compound & case & functional & remark & isotropic part of the ¹¹⁵In hyperfine interaction [MHz] & anisotropic ¹¹⁵In hyperfine interaction constant b (A∥ = a + 2b) [MHz] \\
\hline
InP & phosphorus–magnesium defect pair (PIn–MgIn), charge 0, spin 1/2, about C1 symmetry, nucleus: In with 4 P at 2.55 to 2.60 Å, 6.38 Å from the atom with the most spin & HSE06 & rough, as it's sensitive to the k-mesh; the isotropic part lacks core polarization & 80.4 & 4.16 \\
cubic In$_2$O$_3$ & substitutional osmium impurity at the indium site (OsIn), charge +3, spin 1, on the In site with 6 O at a mean 2.19 Å, about C2 symmetry, nucleus: In with 6 O at 2.10 to 2.38 Å, 3.92 Å from the atom with the most spin, mean of 2 alike & DD-PBE0 on HSE06 geometries & the isotropic part lacks core polarization & 6.10 & 0.42 \\